Calculations on the fluorine atom adsorbed on the Si termination of Mo3Si(110) (least strongly bound atom of the F adlayer (4.4 nm⁻², 3 per cell), lowest-energy site, other adatoms remaining on the surface) with rev-vdW-DF2 yield a F vibrational frequency (lowest of three modes, frozen lattice) of 95 1/cm, a middle of three vibrational eigenfrequencies with only the F atom free to move of 120 1/cm and a largest of the three fluorine vibration frequencies in the rigid-lattice approximation of 606 1/cm.
With rev-vdW-DF2, we obtain for F at a subsurface interstitial site of the Al/Co-terminated CoAl(110) surface (weakest-bound F at 10.3 atoms/nm² (7/cell), most stable site at 2.15–4.3 Å depth, others still adsorbed) a F vibrational frequency (lowest of three modes, frozen lattice) of 232 1/cm, a middle of three vibrational eigenfrequencies with only the F atom free to move of 289 1/cm and a largest of the three fluorine vibration frequencies in the rigid-lattice approximation of 526 1/cm.